{"compound": "am-InGaZnO4", "system": "O atom (bonded to 1 In, 1 Ga and 2 Zn at 1.99 to 2.23 Å), defect-free quenched configuration #7", "method": "r2SCAN with semicore states", "remark": "such values missed their lab check; a learned potential made the glass", "quadrupole coupling C_Q of ¹⁷O [MHz]": 1.64}